DFT results

Compound, System, Theory, Remark, E_seg vs. substitutional solute in bulk Nb (E_seg < 0: segregation favored) [eV]
Co solute atom in the [001]-tilt Σ5 (210) symmetric grain boundary of bcc Nb, "substituting on the most compressed Nb site, one solute atom per 0.98 nm²", r²SCAN, "this method missed its lab check; the two sides sheared, so it depends on the coverage", -0.42